DFT results

[rev-vdW-DF2] solid In(CH2tBu)2(acac) (CH2tBu has SMILES CC(C)(C)[CH2-]), molecular solid, space group: P-1, formula units per primitive cell: 2: mean distance between bonded indium and oxygen atoms = 2.245 angstrom, mean distance between bonded indium and carbon atoms = 2.193 angstrom, shortest non-bonded C...H distance between molecules = 2.76 angstrom, closest intermolecular H···H contact = 2.22 angstrom, closest intermolecular O···O contact = 2.95 angstrom, shortest non-bonded In...O distance between molecules = 2.74 angstrom